First-principles data

[B3LYP-D4/C-PCM with 12 explicit outer waters] aqueous [GeF5(H2O)]⁻, octahedral, singlet: mean Ge–F bond distance = 1.822 Å, average Ge–OH₂ bond length = 1.939 Å, no. of H-bonds donated to outer H₂O = 2, number of H-bonds accepted by the solute from the outer waters = 5
[B3LYP-D4/C-PCM with 12 explicit outer waters] [GeF4(OH)2]2- (solvent: water), octahedrally coordinated, singlet spin state: mean Ge–F bond distance = 1.863 Å, average Ge–OH bond length = 1.856 Å, no. of H-bonds donated to outer H₂O = 2, number of H-bonds accepted by the solute from the outer waters = 8